Calculated properties

Crystal & Symmetry & System & Theory & Result \\
\hline
Sn$_{3}$P$_{4}$ & R-3m & - & DFT (r2SCAN) & unit-cell parameter a 4.100 Å; c lattice constant 35.08 Å; calculated density 4.683 g/cm3; mean nearest-neighbor separation 2.375 Å; shortest interatomic contact 2.153 Å \\
Pd$_{2}$Au$_{7}$ & P-31m & Ag-on-Au substitution (next to 6 Au and 6 Pd), 1 out of 21 & DFT (r2SCAN) & unit-cell parameter a 5.010 Å; c lattice constant 6.994 Å; average distance from the impurity site to the 12 nearest atoms 2.868 Å; relative variation of the volume per atom -0.046 % \\
Bi$_{5}$SbTe$_{9}$ & Cm & - & r²SCAN+D3(BJ) & unit-cell parameter a 22.74 Å; b 4.367 Å; c lattice constant 10.81 Å; calculated density 7.367 g/cm3; mean nearest-neighbor separation 3.074 Å; β (conventional cell) 103.6 degrees \\
ordered AgAlS$_{1.5}$Te$_{0.5}$ & C2 & - & hybrid DFT (HSE06) & unit-cell parameter a 12.07 Å; b 5.825 Å; c lattice constant 6.033 Å; β (conventional cell) 117.5 degrees \\
CaSn$_{4}$Se$_{5}$ & Immm & Sb-on-Sn substitution (site 2 of 2), 1 out of 12 & DFT (r2SCAN) & unit-cell parameter a 4.297 Å; b 6.007 Å; c lattice constant 21.08 Å; average distance from the impurity site to the 6 nearest atoms 2.948 Å; relative variation of the volume per atom -0.269 % \\
TiV$_{2}$NbO$_{8}$ & Cmm2 & Re-on-Nb substitution, 1 out of 4 & DFT (r2SCAN) & unit-cell parameter a 6.497 Å; b 6.553 Å; c lattice constant 5.903 Å; average distance from the impurity site to the 6 nearest atoms 1.946 Å; relative variation of the volume per atom -0.242 % \\
CoFe & P-6m2 & Mn substituting for Fe, 1 in 18 & DFT (r2SCAN) & unit-cell parameter a 2.475 Å; c lattice constant 4.310 Å; average distance from the impurity site to the 12 nearest atoms 2.544 Å; relative variation of the volume per atom 0.541 % \\
Na$_{2}$PdS$_{2}$ & Cmc2$_{1}$ & Se-on-S substitution (5-fold site), 1 out of 20 & hybrid DFT (HSE06) & unit-cell parameter a 3.552 Å; b 10.40 Å; c lattice constant 10.94 Å; average distance from the impurity site to the 2 nearest atoms 2.456 Å; relative variation of the volume per atom 0.610 % \\